HISS predicts that BiLiKRb [P21/m, #11] has a V/N of 39.4 A^3/atom.
r2SCAN gives ScLuY6O2 [Fm-3m, #225] a V/N of 23.5 A^3/atom.